| Crystal | Space group | Case | Method | Remark | Surface energy [J/m²] |
|---|---|---|---|---|---|
| Sr2FeMoO6 | I4/m | (100) surface, 11.0 Å film | DFT (r2SCAN) | doubtful | 1.2 |